DFT results

rock-salt LiF, O$_{\mathrm{F}}$, substitution level 1/27
functional: r²SCAN+D3(BJ)
net spin magnetic moment per cell: 1 Bohr magnetons
largest local magnetic moment (spin contribution): 0.760 Bohr magnetons

MnS in R-3m, Cd substituting for Mn, 1 in 14
functional: LDA (VWN)
net spin magnetic moment per cell: 5 Bohr magnetons
largest local magnetic moment (spin contribution): 4.123 Bohr magnetons

Zr2TiSnN4Cl4 in Fmm2, Sb substituting for Zr, 1 in 6
functional: vdW-DF-C09
remark: doubtful
net spin magnetic moment per cell: 0.199 Bohr magnetons
largest local magnetic moment (spin contribution): 0.039 Bohr magnetons

Ti$_2$SrBaO$_6$ in R3m, rhombohedral, V$_{\mathrm{Ti}}^{0}$ (site 2 of 2), 30-atom supercell
functional: DFT (PBE)
net spin magnetic moment per cell: 4 Bohr magnetons
largest local magnetic moment (spin contribution): 0.730 Bohr magnetons

Ga$_3$InTe$_2$Se$_2$ in P3m1, trigonal, Ga$_{\mathrm{Te}}^{0}$ (next to 3 Ga), 32-atom supercell
functional: r²SCAN+D3(BJ)
remark: doubtful: the moment doesn't fit the electron count, so bands are partly filled on this k-mesh
net spin magnetic moment per cell: 0.582 Bohr magnetons
largest local magnetic moment (spin contribution): 0.073 Bohr magnetons

Na$_2$Cs$_2$PBr in P4mm, tetragonal, Pb$_{\mathrm{Na}}$, Pb doping level: 12.5%
functional: AM05
net spin magnetic moment per cell: 0.999 Bohr magnetons
largest local magnetic moment (spin contribution): 0.366 Bohr magnetons

ZrO$_2$ in P4$_2$/nmc, tetragonal, Cu$_{\mathrm{Zr}}$, substitution level 1/8
functional: RPBE
net spin magnetic moment per cell: 1 Bohr magnetons
largest local magnetic moment (spin contribution): 0.356 Bohr magnetons

ordered Ga$_{0.5}$Al$_{0.5}$N in P3m1, trigonal, Cd$_{\mathrm{Ga}}$, substitution level 1/9
functional: RPBE
net spin magnetic moment per cell: 0.996 Bohr magnetons
largest local magnetic moment (spin contribution): 0.202 Bohr magnetons

TaCs3O8 in I-42m, F on the O site (F_{O}) (site 1 of 2), 1/16 substitution
functional: WC
net spin magnetic moment per cell: 1 Bohr magnetons
largest local magnetic moment (spin contribution): 0.498 Bohr magnetons

Zn$_3$MgS$_3$Se in R3m, rhombohedral, Cu$_{\mathrm{Zn}}$ (next to 4 S), substitution level 1/12
functional: DFT (PBEsol)
remark: doubtful: the moment doesn't fit the electron count, so bands are partly filled on this k-mesh
net spin magnetic moment per cell: 0.556 Bohr magnetons
largest local magnetic moment (spin contribution): 0.190 Bohr magnetons

Mg2CdZnS2O2 in Pm, N substituting for O (next to 2 Mg), 25% N
functional: DFT (PBEsol)
net spin magnetic moment per cell: 0.960 Bohr magnetons
largest local magnetic moment (spin contribution): 0.396 Bohr magnetons

GeSi$_2$N$_4$ in Pm, monoclinic, Sb$_{\mathrm{Ge}}$ (site 1 of 2), substitution level 1/4
functional: DFT (PBEsol)
net spin magnetic moment per cell: 0.999 Bohr magnetons
largest local magnetic moment (spin contribution): 0.190 Bohr magnetons

B20 CoSi in P2$_1$3, cubic, Mn$_{\mathrm{Co}}$, substitution level 1/16
functional: DFT (PBEsol)
remark: doubtful: the moment doesn't fit the electron count, so bands are partly filled on this k-mesh
net spin magnetic moment per cell: 1.482 Bohr magnetons
largest local magnetic moment (spin contribution): 0.520 Bohr magnetons

Mo$_3$WSe$_3$Te$_5$ in P3m1, trigonal, Mo$_{\mathrm{Se}}^{0}$ (site 2 of 3), 36-atom supercell
functional: DFT (PBE)
remark: doubtful: the moment doesn't fit the electron count, so bands are partly filled on this k-mesh
net spin magnetic moment per cell: 1.394 Bohr magnetons
largest local magnetic moment (spin contribution): 1.243 Bohr magnetons

rhombohedral FeBiO$_3$ in R3c, rhombohedral, P$_{\mathrm{O}}$, substitution level 1/18
functional: DFT (r2SCAN)
net spin magnetic moment per cell: 1 Bohr magnetons
largest local magnetic moment (spin contribution): 3.748 Bohr magnetons

ordered Sn$_{0.5}$Ge$_{0.5}$O$_2$ in P$\bar{3}$m1, trigonal, V$_{\mathrm{Ge}}^{0}$, 24-atom supercell
functional: rVV10
net spin magnetic moment per cell: 4 Bohr magnetons
largest local magnetic moment (spin contribution): 0.456 Bohr magnetons

Sn3ZnO4 in Pmm2, Cl substituting for O (next to 2 Zn), 1 in 16
functional: r²SCAN+D3(BJ)-ATM
remark: doubtful
net spin magnetic moment per cell: 0.111 Bohr magnetons
largest local magnetic moment (spin contribution): 0.003 Bohr magnetons

Ga$_3$InSe$_3$S in P3m1, trigonal, Zn$_{\mathrm{Ga}}$ (next to 1 In and 3 Se), substitution level 1/12
functional: PBE+D3(BJ)
remark: doubtful: the moment doesn't fit the electron count, so bands are partly filled on this k-mesh
net spin magnetic moment per cell: 0.554 Bohr magnetons
largest local magnetic moment (spin contribution): 0.020 Bohr magnetons

cubic perovskite RbMgF3 in Pm-3m, neutral Mg vacancy, 40-atom cell
functional: PBE+D3
net spin magnetic moment per cell: 1.998 Bohr magnetons
largest local magnetic moment (spin contribution): 0.234 Bohr magnetons

M'-TaYO$_4$ in P2/c, monoclinic, V$_{\mathrm{Y}}^{0}$, 24-atom supercell
functional: PW91
net spin magnetic moment per cell: 3 Bohr magnetons
largest local magnetic moment (spin contribution): 0.533 Bohr magnetons

GaInAg$_2$Te$_4$ in I$\bar{4}$, tetragonal, Ti$_{\mathrm{Ga}}$, substitution level 1/5
functional: r²SCAN+D3(BJ)
net spin magnetic moment per cell: 1 Bohr magnetons
largest local magnetic moment (spin contribution): 0.868 Bohr magnetons

ferroelectric LiNbO3 in R3c, Sn substituting for Nb, 1 in 8
functional: DFT (PBE)
remark: doubtful
net spin magnetic moment per cell: 1 Bohr magnetons

ZrHfS$_2$Se$_2$ in P$\bar{3}$m1, trigonal, vanadium-for-Hf substitution, substitution level 1/4
functional: r²SCAN+D3(BJ)
remark: doubtful: the moment doesn't fit the electron count, so bands are partly filled on this k-mesh
net spin magnetic moment per cell: 1.311 Bohr magnetons
largest local magnetic moment (spin contribution): 1.466 Bohr magnetons

As$_2$Si$_3$O$_9$ in P6$_3$/m, hexagonal, V$_{\mathrm{As}}^{0}$, 28-atom supercell
functional: DFT (LDA)
net spin magnetic moment per cell: 3 Bohr magnetons
largest local magnetic moment (spin contribution): 0.885 Bohr magnetons